Simulation summary

Fe5Co2MnPtNi (Pm)
functional: PBEsol
average distance between Pt and its 13 nearest neighbours: 2.663 Å
average distance between Mn and its 13 nearest neighbours: 2.576 Å

InGaSe2 (P63mc)
functional: PBE+D3(BJ)
incompressibility: 28 GPa